Calculated properties

Compound & Symmetry & System & Functional & Remark & Result \\
\hline
rutile TiO2, clean (110) surface & - & ordered monolayer of the phosphonic acid C4H11O3P (R-PO(OH)2 → RPO3H* + H*, R = butyl, H* on a surface anion), coverage 3.49 molecules nm⁻², 2 per surface cell & BEEF-vdW on rev-vdW-DF2 geometries & this kind of calculation missed its lab check; sensitive to the slab's thickness; such changes were mostly too negative; protons moved, so the layer isn't quite the equation's product & Φ_coated − Φ_uncoated (step in E_vac at zero band bending) -1.38 eV \\
NiCl2(10-14) facet & - & reaction Ni(CH3COO)* + Cl* + CH3COOH(g) → Ni(CH3COO)2* + HCl(g) at a top Ni atom (originally bonded to 5 Cl), surface area of 1.44 nm² per cell & HSE06-D3(BJ)//r2SCAN+rVV10 & not checked against measurements & ligand-uptake reaction energy 0.38 eV \\
HfZrO4 & Pc & W on Hf's site next to Y on Zr's site, polar orthorhombic phase, Hf and Zr in alternate (001) planes, charge -1, spin 1, about C1 symmetry, nucleus: O with 1 W at 2.10 Å, 2 Zr at 2.15 to 2.30 Å and 1 Hf at 2.22 Å, 2.1 Å from the atom with the most spin & DD-PBE0 on HSE06 geometries & the sign means little, as η is near 1 & ¹⁷O CQ -1.48 MHz \\
(NH2 + H)/Si(100)-(2×1) with one pair on every dimer and all pairs oriented alike along the row & - & band of the skeletal bend at N bonded to two C and Hf (mixed with the skeletal bend at Hf bonded to five N; 3 modes per cell) at the reacting site after the step N-H* + Hf(NEtMe)4 → N-Hf(NEtMe)3* + HNEtMe, in-plane cell area of 1.2 nm² & PBEsol & the product may have lower forms & intensity-weighted band centre (harmonic) 412 cm^-1 \\
aluminium nitride (AlN) & - & substitutional Sc on the Al site complexed with a missing Al atom, charge -1, spin 1, about Cs symmetry, nucleus: Al with 4 N at 1.87 to 1.89 Å, 1.89 Å from the atom with the most spin, mean of 2 alike & DD-PBE0 on HSE06 geometries & the isotropic part lacks core polarization & ²⁷Al Fermi contact coupling A_iso -12.3 MHz; ²⁷Al dipolar hyperfine coupling b (A∥ = a_iso + 2b) 0.71 MHz \\
gallium zinc oxide (amorphous, 2 Ga per 1 Zn) & - & O atom (of those within 4 Å) whose 1s level changes most at an O vacancy (charge 0) & r2SCAN with a full core hole & such values missed their lab check; a learned potential made the glass; some sites include a lasting rearrangement of the glass & O K-edge XAS centroid (528–548 eV, 1 eV broadening, calibrated to the measured ZnO peak, averaged over the 13 O sites bonded to 3 Ga) 538.78 eV; mean O K-edge absorption centroid energy of the 3 O atoms bonded to 1 Ga and 3 Zn (window 528–548 eV, broadening 1 eV, energy scale calibrated to the measured peak of ZnO) 538.47 eV; E_onset(defect) − E_onset(defect-free) for the O K edge of the same atom, averaged over 32 sites -0.33 eV; lowest value over 32 sites of the oxygen K-edge X-ray absorption onset shift, referenced to the same atom without the defect -1.07 eV; highest value over 32 sites of the oxygen K-edge X-ray absorption onset shift, referenced to the same atom without the defect 0.56 eV; spread (1 s.d.) of the X-ray absorption onset shift at the oxygen K edge among 32 sites 0.42 eV \\
sapphire (aluminum(III) oxide) & - & substitutional Cl on the O site complexed with substitutional Zn on the Al site, global-minimum configuration found for each charge state & r²SCAN & the supercell may bias an open shell's anisotropy; not checked against measurements & slope of defect formation energy vs. (001) biaxial tensile strain, charge state +1, Fermi level at VBM -353 meV/%; strain sensitivity of the defect formation energy under [100] uniaxial tensile stress, signed minimum over orientations (q = +1, Fermi level at VBM) -134 meV/%; formation energy change per unit tensile strain under [100] uniaxial stress, highest value over orientations, q = +1, EF at the valence band maximum -109 meV/% \\
protolytic elimination of CH4 from Ta(CH3)Cl2I2 + HI to form TaCl2I3 in the gas phase & - & - & transition-state theory with Eckart tunneling on r2SCAN-D4//ωB97X-D3(BJ) & the same calculation in ωB97M-V missed its lab check on rates & log₁₀ of the second-order rate constant (cm³ molecule⁻¹ s⁻¹) in the infinite-pressure limit at 100 °C -19.2; log₁₀ of the second-order rate constant (cm³ molecule⁻¹ s⁻¹) in the infinite-pressure limit at 200 °C -18.2; log₁₀ of the second-order rate constant (cm³ molecule⁻¹ s⁻¹) in the infinite-pressure limit at 300 °C -17.6; log₁₀ of the second-order rate constant (cm³ molecule⁻¹ s⁻¹) in the infinite-pressure limit at 400 °C -17.1 \\
amorphous SiO2 with 4.1 OH per nm² & - & band of the rock of CH2 bonded to two C (mixed with the skeletal bend at CH2 bonded to two C; the lower in wavenumber of 2 such; one mode per cell) at the reacting site after the step O-H* + SiMe3(NC4H8) → O-SiMe2(NC4H8)* + CH4, 1.5 nm² cell & r2SCAN+rVV10 & not checked against measurements; one small patch, and a learned potential made the glass; the product may have lower forms & absolute IR intensity A per cell (E-field perpendicular to the surface) 0.0 km/mol \\
reaction Ni(dmap)2(g) + 5/3 Al(CH3)3(g) → NiAl(s) + 2/3 AlH2(dmap)(g) + 4/3 CH3N(CH3)CH2C(CH3)O(g) + 5 CH3(g) & - & dmap: 1-dimethylamino-2-propoxide & ωB97M(2) with measured sublimation enthalpies and rev-vdW-DF2's formation energy of the solid & the same calculation in ωB97M-V missed its lab check & ΔH_rxn(298 K) 7.95 eV \\
the gas-phase protolysis AlCl3 + HBr → AlBrCl2 + HCl & - & - & transition-state theory with Eckart tunneling on r2SCAN-D4//ωB97X-D3(BJ) & the same calculation in ωB97M-V missed its lab check on rates; overstated, as the saddle lies below the reactants & log₁₀ of the second-order rate constant (cm³ molecule⁻¹ s⁻¹) in the infinite-pressure limit at 100 °C -9.9; log₁₀ of the second-order rate constant (cm³ molecule⁻¹ s⁻¹) in the infinite-pressure limit at 200 °C -10.3; log₁₀ of the second-order rate constant (cm³ molecule⁻¹ s⁻¹) in the infinite-pressure limit at 300 °C -10.6; log₁₀ of the second-order rate constant (cm³ molecule⁻¹ s⁻¹) in the infinite-pressure limit at 400 °C -10.9 \\
protolytic elimination of HF from W(OH)F5 + H2O to form W(OH)2F4 in the gas phase & - & - & PW6B95-D3(BJ)//ωB97X-D3(BJ) & the same calculation in ωB97M-V missed its lab check on transition metals' reaction enthalpies & enthalpy change from reactants to products at 298 K 19.7 kJ/mol \\